Computed values

a-InGaZnO4 (cooled at 3 K/ps) with interstitial H, realization no. 1 of the 168-atom cell by HSE06 (relaxed in HSE06) + transition-state theory with r2SCAN prefactors (remark: a learned potential made the glass; the activation energy is too high, to judge by measurements; corrected for the glass's own relaxation) -> lg(D / cm² s⁻¹) at 100 °C for q = +1 -18.4, lg(D / cm² s⁻¹) at 200 °C for q = +1 -14.6, lg(D / cm² s⁻¹) at 300 °C for q = +1 -12.2